Calculated properties

HfTi$_{2}$Ru$_{3}$Al$_{6}$ in No. 44 / PBE0 (remark: doubtful: it includes the strain energy of another functional's geometry) / energy of mixing ΔE$_{mix}$ (reference states: TiRuAl$_{2}$ and HfRuAl$_{2}$, both in space group F$\bar{4}$3m): 0.941 meV/atom